Simulation summary

Crystal	Symmetry	Functional	Lattice constant a [angstrom]	Calculated density [g/cm³]	Average nearest-neighbor distance ⟨d_NN⟩ [angstrom]	experiment
rock salt tin monosulfide	Fm-3m	GGA-PBEsol	5.739	5.299	2.869	a = 5.8 Å (NaCl type, 298 K); SnS (orthorhombic, Pnma): density = 5.2 g/cm³